formula & symmetry & functional & minimum neptunium–nitrogen bond distance d_min [Å] & minimum cerium–nitrogen bond distance d_min [Å] & minimum strontium–nitrogen bond distance d_min [Å] \\
\hline
Sr₃CeNp₂N₆ & C2/m & r2SCAN & 2.39 & 2.44 & 2.71 \\